Within HSE06 on r2SCAN geometries, a Zn atom (bonded to 4 O; 2.57 Å from the defect) at interstitial H (charge -1; as a hydroxyl; nearest metals Ga at 2.4 Å, In at 2.4 Å, Ga at 2.5 Å, Zn at 2.6 Å and Ga at 2.7 Å) in a-InGaZnO (In:Ga:Zn = 1:4:1) (remark: such values missed their lab check; a learned potential made the glass; metals trap two of the electrons, and in HSE06 such forms are almost never as stable as charge +1) is found to have a ⁶⁷Zn NMR quadrupolar coupling parameter C_Q of -16.5 MHz.

A Zn atom (bonded to 4 O; 3.80 Å from the defect) at an O vacancy holding one H (charge -1; as H on metal; the missing O was bonded to 3 In; nearest metals In at 2.1 Å, In at 2.6 Å, In at 2.6 Å, Ga at 2.6 Å and Ga at 3.1 Å) in a-InGaZnO (In:Ga:Zn = 2:1:3) was studied in HSE06 on r2SCAN geometries (remark: such values missed their lab check; a learned potential made the glass; the structure isn't a minimum in HSE06; it may ionize in a larger cell; metals trap two of the electrons, and in HSE06 such forms are almost never as stable as charge +1), where its ⁶⁷Zn NMR quadrupolar coupling parameter C_Q equals -18.5 MHz.

A Zn atom (neighbours O at 1.90, 1.99 and 2.00 Å; H at 1.68 Å; nearest metal Zn at 2.56 Å; 1.68 Å from the defect) at interstitial H (charge -1; as H on metal; nearest metals Zn at 1.7 Å, Zn at 1.7 Å, Zn at 2.6 Å, Ga at 2.7 Å and Zn at 2.7 Å) in a-GaZnO (Ga:Zn = 1:2) was studied in HSE06 on r2SCAN geometries (remark: such values missed their lab check; a learned potential made the glass; usually not the lowest form at this charge; the sign means little, as η is near 1), where its ⁶⁷Zn NMR quadrupolar coupling parameter C_Q equals 18.9 MHz and its asymmetry parameter of the nuclear quadrupole interaction equals 0.93.

A Zn atom (bonded to 4 O; to 5 O without the defect; 2.65 Å from the defect) at an O vacancy with one H 3.9 Å away (charge -1; as H on metal; the missing O was bonded to 1 In and 3 Zn; the metals nearest to the vacant site are Zn at 1.5 Å, Zn at 1.7 Å, Zn at 1.8 Å, Zn at 2.6 Å and Zn at 2.9 Å) in a-InZnO (In:Zn = 1:3) was studied in LAK on r2SCAN geometries (remark: such values missed their lab check; a learned potential made the glass; metals trap two of the electrons, and in HSE06 such forms are almost never as stable as charge +1), where its ⁶⁷Zn NMR quadrupolar coupling parameter C_Q equals 19.9 MHz.

Within DFT-r2SCAN, a Zn atom (neighbours O at 1.87, 1.92, 2.02 and 2.08 Å; nearest metal Zn at 2.69 Å; 2.59 Å from the defect) at interstitial H (charge +1; as a hydroxyl; nearest metals Zn at 2.3 Å, Zn at 2.4 Å, Zn at 2.4 Å, Zn at 2.6 Å and Ga at 3.6 Å) in a-GaZnO (Ga:Zn = 1:1) (remark: such values missed their lab check; a learned potential made the glass) is found to have a ⁶⁷Zn NMR quadrupolar coupling parameter C_Q of 20.1 MHz and an asymmetry parameter of the nuclear quadrupole interaction of 0.80.

Within HSE06 on r2SCAN geometries, a Zn atom (bonded to 4 O at 1.94 to 2.07 Å) (the lower in coupling of 2 such) in amorphous Ga-Zn oxide (Ga:Zn = 1:5) (defect-free, quenched sample 4) (remark: such values missed their lab check; a learned potential made the glass) is found to have a ⁶⁷Zn NMR quadrupolar coupling parameter C_Q of 13.8 MHz.

Within DFT-r2SCAN, a Zn atom (bonded to 4 O at 1.88 to 2.10 Å) in a-InGaZnO (In:Ga:Zn = 1:3:6) (defect-free, melt-quenched sample 6) (remark: such values missed their lab check; a learned potential made the glass) is found to have a ⁶⁷Zn NMR quadrupolar coupling parameter C_Q of -25.2 MHz and an asymmetry parameter of the nuclear quadrupole interaction of 0.85.

Within DFT-r2SCAN, a Zn atom (neighbours O at 1.93, 1.93 and 1.95 Å; H at 1.68 Å; nearest metal In at 3.15 Å; 1.68 Å from the defect) at interstitial H (charge -1; as H on metal; nearest metals Zn at 1.7 Å, In at 1.9 Å, Zn at 2.2 Å, Zn at 3.3 Å and In at 3.5 Å) in amorphous In-Ga-Zn oxide (In:Ga:Zn = 5:1:6) (remark: such values missed their lab check; a learned potential made the glass; usually not the lowest form at this charge; the sign means little, as η is near 1) is found to have a ⁶⁷Zn NMR quadrupolar coupling parameter C_Q of -13.1 MHz and an asymmetry parameter of the nuclear quadrupole interaction of 1.